With DFT-PBE, we obtain for W3Mo2 (C2/m) a mean atomic volume of 16.1 A^3/atom.

With DFT-PBE, we obtain for the (11-20) surface of Pb3S2Se (P-3m1, no. 164) (4.3 Å film) a conduction band minimum below the vacuum level of 3.13 eV.

Calculations on the (110) surface of half-Heusler ScPdSb (11.1 Å film) with BLYP (remark: doubtful: it includes the strain energy of another functional's geometry) yield a surface energy σ of 0.84 J/m2.

Calculations on SnGe3 (P3m1, no. 156) with DFT-PBE yield a N(E) within ~0.4 eV of EF of 0.122 states/eV per atom.

With SCAN, we obtain for C on the As site (C(As)) (site 2 of 5) in In3Ga3PAs5 (P3m1, no. 156) (6.67% C) (remark: doubtful) a total spin magnetic moment of the cell of 0.015 Bohr magnetons and a largest on-site spin moment of 0.001 Bohr magnetons.

Calculations on β-GaSe (under -0.8% of biaxial strain in the (0001) plane) with PBE+D3(BJ) yield a lattice constant a of 3.737 Å and a lattice constant c of 16.07 Å. Measurements on unstrained GaSe (P63/mmc) find a = 3.749, c = 15.907 Å.

Calculations on SrZrO3 (P4/mbm, no. 127) with DFT-HSE06 yield a computed band-gap energy of 4.89 eV.

With DFT-PBEsol, we obtain for the (11-20) surface of CSi7 (R3m, no. 160) (7.3 Å film) a surface energy σ of 1.13 J/m2.

Calculations on a neutral O interstitial (O(i)) in In5Sn (R32, no. 155) (under +2% of biaxial strain in the (0001) plane, 24-atom cell, Sn-rich) with optB88-vdW (remark: doubtful: it includes the strain energy of another functional's geometry) yield a formation energy of -1.92 eV.

With PW91, we obtain for a neutral vacant S site (Va(S)) in a sheet of NbS2 (36-atom cell, S-rich) a formation energy of 1.81 eV.

Calculations on RuCoAl (I4mm, no. 107) with MACE-MPA-0 (machine-learned potential) yield a stiffness matrix element C44 of 127.5 GPa, a Voigt-Reuss-Hill Poisson ratio ν_VRH of 0.279, a longitudinal sound speed in the polycrystalline material of 5.590 km s⁻¹, a polycrystalline shear wave velocity of 3.094 km s⁻¹ and a ΘD (elastic) of 442.6 K.

With rev-vdW-DF2, we obtain for AgCuAs2Te2 (Pmn21) a N(E) within ~0.4 eV of EF of 0.246 states/eV per atom.